crystal, space group, case, method, "phonon ⟨Γ/ω⟩ at room temperature (MLIP, BTE, modified mass for one element) [%]"
Tl2InAsS3, P213, "temperature: 300, mass of: In, mass: 204.4", "Boltzmann equation in PET-MAD, on a structure that the potential relaxed and DFT didn't, with In's mass set to 204.4", 9.63